DFT results

Ti3N in #182 / DFT (r2SCAN) / total magnetic moment per atom 0.0 Bohr magnetons per atom
HfMoRh2Ge2 in P21/m / DFT (r2SCAN) / total magnetic moment per atom 0.1 Bohr magnetons per atom
Mg2IrH5 in I4mm / DFT (r2SCAN) / total magnetic moment per atom 0.0 Bohr magnetons per atom
YAu2Cd in #225 / DFT (r2SCAN) / total magnetic moment per atom 0.0 Bohr magnetons per atom